{"compound": "V3Si2", "space_group": "P4/mbm", "method": "MS1", "remark": "doubtful: it includes the strain energy of another functional's geometry", "formation energy [eV/atom]": -0.43}
{"compound": "TiNbO4", "space_group": "Cm", "method": "HSE12", "remark": "doubtful: the run may have ended in a false, metastable or unconverged electronic or spin state", "density of states within about 0.4 eV of the Fermi level [states/eV per atom]": 0.249}
{"compound": "NaCuBrI", "space_group": "P3m1", "system": "(11-20) surface, 8.7 Å film", "method": "r²SCAN", "electron affinity [eV]": 2.28}
{"compound": "Rb2Al3", "space_group": "I4/mmm", "method": "HSE", "density [g/cm³]": 2.571, "mean distance to the nearest neighbour [Å]": 3.059, "lattice constant a [Å]": 6.360, "lattice constant c [Å]": 16.09, "mean distance from Al to its 4 nearest neighbours [Å]": 2.698}
{"compound": "Mo2VSe5Te", "space_group": "Cm", "system": "two-dimensional (2D) nanosheet, 1 layer", "method": "BEEF-vdW", "remark": "doubtful: it includes the strain energy of another functional's geometry", "formation energy [eV/atom]": -0.51}
{"compound": "Cu3SbS4", "space_group": "Pmn21", "method": "LDA", "remark": "doubtful: the average over energy may be far from the value at the Fermi level itself, and can even change the other way", "density of states within about 0.4 eV of the Fermi level [states/eV per atom]": 0.275}
{"compound": "BaCa2Mg2Sn2", "space_group": "R-3m", "system": "Pb-for-Mg substitution, 1 in 8", "method": "optB88-vdW", "remark": "doubtful: it includes the strain energy of another functional's geometry", "substitution energy [eV]": 0.35}
{"compound": "LaPd3Ge", "space_group": "Imma", "method": "GGA-PBEsol", "elastic Debye temperature [K]": 223.5}
{"compound": "ScRhCoIn", "space_group": "F-43m", "system": "(110) surface, 6.6 Å film", "method": "r2SCAN+rVV10", "remark": "doubtful", "density of states within about 0.2 eV of the Fermi level [states/eV per atom]": 0.652}
{"compound": "Sr2Ni2Sn2N", "space_group": "C2/m", "method": "HSE", "density of states within about 0.2 eV of the Fermi level [states/eV per atom]": 0.397}
{"compound": "RuCu8Al3", "space_group": "P3m1", "system": "neutral antisite Al on the Cu sublattice (site 2 of 8), 36-atom cell", "method": "r2SCAN+SOC", "density of states within about 0.4 eV of the Fermi level [states/eV per atom]": 0.371}
{"compound": "Ba3Pd3GaSi2Ge6", "space_group": "Fmm2", "method": "PET-OMAD-S (machine-learned potential)", "transverse speed of sound in a polycrystal [km/s]": 2.373, "elastic Debye temperature [K]": 286.1}
{"compound": "As5P3", "space_group": "P1", "method": "r2SCAN+D3(BJ)", "density [g/cm³]": 4.424, "mean distance to the nearest neighbour [Å]": 2.363, "lattice constant a [Å]": 5.740, "lattice constant b [Å]": 5.763, "lattice constant c [Å]": 5.763, "mean distance from P to its 3 nearest neighbours [Å]": 2.357}
{"compound": "HfTi4NbN6", "space_group": "P4mm", "system": "Pb-for-Hf substitution, 1 in 4", "method": "N12", "remark": "doubtful: it includes the strain energy of another functional's geometry", "substitution energy [eV]": 7.60}
{"compound": "CaCoC2O6", "space_group": "R-3", "system": "N-for-O substitution, 1 in 24", "method": "GGA-PBEsol", "net spin moment of the cell [μB]": 13, "largest spin moment on one atom [μB]": 2.611}
{"compound": "NbCr", "space_group": "Pm-3m", "system": "(110) surface, 4.3 Å film", "method": "HSE", "computed band gap [eV]": 0.00}